{"compound": "GaEt3 adsorbed on fluorinated monoclinic ZrO2(-111), with 18.0 F per nm²", "system": "intact molecule, surface coverage 0.75 nm^-2", "method": "r2SCAN+rVV10", "remark": "the surface is metastable, as it has a lower form", "shortest H-Zr bond length between adsorbate and surface [angstrom]": 2.48, "largest change in gallium-carbon bond length on adsorption [angstrom]": 0.036, "largest change in carbon-hydrogen bond length on adsorption [angstrom]": 0.011}